DFT results

With PET-MAD-S 1.6 (machine-learned potential), we obtain for a (110)-oriented surface of tetragonal V$_5$WRu$_4$ [P4/mmm] (4.2 Å thick film) a surface energy σ of 2.60 J/m2.
With HSE06, we obtain for a (11$\bar{2}$0)-oriented surface of rhombohedral RuIrNi$_2$Al$_4$ [R$\bar{3}$m] (4.1 Å thick film) (remark: doubtful: it includes the strain energy of another functional's geometry) a surface energy σ of 2.04 J/m2.
Calculations on the (11-20) surface of Cd4SnS4Se [R3m] (7.8 Å film) with r2SCAN yield a surface energy σ of 0.49 J/m2.
Calculations on a (010)-oriented surface of orthorhombic Nb$_5$Ru$_6$Pd [Immm] (10.1 Å thick film) with PET-OMAD-S (machine-learned potential) yield a surface energy σ of 2.38 J/m2.
Calculations on the (100) surface of HfTi2Ga2 [P4/mbm] (3.6 Å film) with r2SCAN yield a surface energy σ of 2.20 J/m2.
Calculations on the (110) surface of Ba3Ag5 [Cmcm] (8.9 Å film) with MACE-MPA-0 (machine-learned potential) yield a surface energy σ of 0.48 J/m2.
Calculations on a (101)-oriented surface of tetragonal Mg$_2$Rh$_2$Zn [P4/mbm] (13.2 Å thick film) with HSE06 (remark: doubtful: it includes the strain energy of another functional's geometry) yield a surface energy σ of 1.66 J/m2.
With PBEsol, we obtain for a (001)-oriented surface of orthorhombic HfO$_2$ [Pbcn] (10.4 Å thick film) a surface energy σ of 1.62 J/m2.